DFT results

| crystal | symmetry | system | theory | remark | result |
|---|---|---|---|---|---|
| Y2Cu2Sn | P2/m | - | HSE06 | - | cell volume per atom 21.5 A^3/atom |
| CsTaN2 | I-42d | - | MS-B86bl | - | E_f -0.79 eV/atom |
| Sc2InN3 | I4/mmm | +2.25% biaxial strain in the (001) plane, other dimensions held | evGW0@PBEsol | - | calculated band gap 1.80 eV |
| Pt2AgCu5 | P4/mmm | - | r²SCAN | - | lattice parameter a 3.857 angstrom; cell parameter along the c axis 7.096 angstrom; ρ_calc 12.83 g/cm3; mean nearest-neighbor separation 2.600 angstrom |
| Mg4AgAl | I422, tetragonal | - | SCAN | - | E_f -0.12 eV/atom |
| Cs2KInBrCl3 | Pm | - | r²SCAN | - | CBM effective mass 0.69 m₀ |
| Ag2CdSnTe4 | I-42m, tetragonal | - | revTPSS | doubtful: it includes the strain energy of another functional's geometry | E_f -0.12 eV/atom |
| SnPbSi2O8 | Cmm2 | - | RS-DDH | - | calculated band gap 3.14 eV |
| LuOsSi3 | I4mm, tetragonal | - | r²SCAN | - | lowest zone-center optical phonon frequency (negative if imaginary) 90.10 cm-1 |
| YAuNiGe2 | I-4m2, tetragonal | - | PET-OMat-S (machine-learned potential) | - | cell volume per atom 18.1 A^3/atom |
| Ba2AuAl2 | R-3m, rhombohedral | - | MACE-MPA-0 (machine-learned potential) | - | cell volume per atom 38.6 A^3/atom |
| GaAl2B2P5 | Imm2, orthorhombic | keeping the GaAl2B2As5 lattice | HSE06 | - | calculated Eg (direct) 1.505 eV |
| MgZn2Se2Te | Imm2, orthorhombic | - | HSE06 | - | calculated Eg (direct) 2.206 eV |
| LaRuBN | P4/nmm, tetragonal | - | r²SCAN+rVV10 | - | calculated band gap 0.00 eV |
| CaPt3Al2 | P6/mmm | - | LDA | - | near-Fermi-level density of states (DOS, window half-width ≈ 0.4 eV) 0.297 states/eV per atom |
| Tl2Pb2S3 | C2/m, monoclinic | (001)-plane biaxial strain: +2%, cell clamped out of plane | vdW-DF-cx | - | calculated band gap 0.43 eV |